1. ScZr4In5 intermetallic (#123): PET-OMat-S (machine-learned potential) (remark: without LO-TO splitting) highest Γ-point phonon frequency 191 cm⁻¹
2. La4SbP2Se (#10), neutral interstitial O atom, vs. pure elements, 32 atoms/cell: DFT-r2SCAN defect formation enthalpy ΔHf -3.6 eV
3. Ca6S5 (C2/m), N substituting for S (site 3 of 3), 1 in 15: DFT (LDA) (remark: doubtful: it includes the strain energy of another functional's geometry) energy of substitution 2.0 eV
4. rubidium lithium lead chloride (RbLiPbCl6) (#149), (11-20)-oriented surface, film thickness 13.2 Å: HSEsol calculated minimum direct band gap 1.430 eV
5. Ti2NbCN2 (I4/mmm), (001) surface, 12.8 Å film: DFT-HSE06 density of states N(E) averaged over approximately EF ± 0.2 eV 0.261 states/eV per atom
6. stannite Cu2HgSiTe4, substitutional Ge on the Si site, 1-in-5 replacement: DFT-r2SCAN energy of substitution 0.0 eV
7. indium aluminum antimonide (InAl5Sb6) (#8), substitutional S on the Sb site (site 6 of 6), 1-in-18 replacement: DFT-r2SCAN lattice parameter a 16.24 Å, cell length b 4.371 Å, lattice parameter c 10.46 Å, mean dopant–neighbour distance over the 4 closest atoms 2.533 Å, per-atom volume change ΔV/V0 -1.533 %
8. gadolinium manganese silicide (GdMnSi) (#129), substitutional As on the Si site, 1-in-8 replacement: PBEsol+DMFT largest persistent d-electron local moment in the paramagnet 2.038 μ_B, maximum short-time (τ = 0) d-shell moment 2.680 μ_B
9. Tl2ZnSnSe4 (I-42m), (100) surface, 8.0 Å film: PET-OMat-S (machine-learned potential) surface energy γ 0.1 J m-2
10. Ta4TiWMo10 intermetallic (#65): EAM (force field) atomic volume 16 Å3/atom
11. Sr5MgZn2 intermetallic (#69), substitutional Ba on the Sr site (9-fold site), 1-in-20 replacement: DFT-r2SCAN density of states N(E) averaged over approximately EF ± 0.4 eV 1.080 states/eV per atom
12. SrSiO3 (Pm-3m), Na substituting for Sr, 1 in 8: DFT-r2SCAN energy of substitution 4.4 eV